Task: estimate the DFT-PBEsol result for the (100) facet of SnCa2O4 [Pbam, #55] (film 5.7 angstroms in thickness).
Answer: E_vac − E_VBM 5.31 eV

Task: estimate the DFT-PBEsol result for the (001) facet of Al8Ag [I4/mmm, #139] (film 8.0 angstroms in thickness).
Answer: electron work function 4.45 eV